{"compound": "Cl2 Hf1 S2", "space_group": "C2/m", "method": "DFT (LDA)", "remark": "doubtful", "electron effective mass m* [m0]": 1.22}
{"compound": "Co8 Mo1 Nb2 Ta1", "space_group": "P-4m2", "system": "Zr substituting for Nb, on 1 of 4 sublattice sites", "method": "DFT (r2SCAN)", "density of electronic states g(E) within roughly 0.4 eV on either side of the Fermi level [states/eV per atom]": 1.440}
{"compound": "I4 Mg1 V1", "space_group": "P2/m", "method": "r2SCAN+D3(BJ)", "magnetic moment per atom [Bohr magnetons per atom]": 0.5}
{"compound": "chalcopyrite zinc tin arsenide", "method": "DFT (r2SCAN)", "a [Å]": 5.872, "lattice parameter c [Å]": 11.74, "lab value": "a = 5.851, c = 11.704 Å (chalcopyrite, 298 K)"}
{"compound": "Mn1 Rh1 Sb1(110) surface", "space_group": "F-43m", "system": "10.6-Å-thick slab", "method": "WC", "remark": "doubtful: it includes the strain energy of another functional's geometry", "surface energy γ [J/m2]": 1.4}
{"compound": "Mg3CdZn2S6", "space_group": "Cm", "method": "r2SCAN+D3(BJ)", "calculated widest DOS gap near the Fermi level EF [eV]": 2.799, "calculated energy gap between occupied and unoccupied states [eV]": 2.799}
{"compound": "Cd8 O16 Ti1 Zr3", "space_group": "P2", "method": "DFT-PBEsol", "electron effective mass m* [m0]": 0.35}
{"compound": "Mo3 Nb2 Ti1", "space_group": "P4/mmm", "system": "Cr substituting for Nb, on 1 of 8 sublattice sites", "method": "DFT (r2SCAN)", "ΔE_sub [eV]": 0.8}
{"compound": "As2 Na2 Th1(10-11) surface", "space_group": "P-3m1", "system": "6.9-Å-thick slab", "method": "DFT (r2SCAN)", "ionization energy [eV]": 3.1}
{"compound": "Cu1 Ga4 Ni2 Y1", "space_group": "R-3m", "method": "hybrid DFT (HSE06)", "calculated band gap [eV]": 0.0}
{"compound": "B1 Fe6 Ga2", "space_group": "P-62m", "method": "DFT (r2SCAN)", "E_form [eV/atom]": -0.1}
{"compound": "As2 In6 N3 P1(10-10) surface", "space_group": "P31m", "system": "17.3-Å-thick slab", "method": "N12", "WF [eV]": 4.2}